LiYSSe [R3m] | HISS | calculated bandgap 3.06 eV
MgCoNi₂C [P4/mmm] | hybrid DFT (HSE06) | calculated bandgap 0.00 eV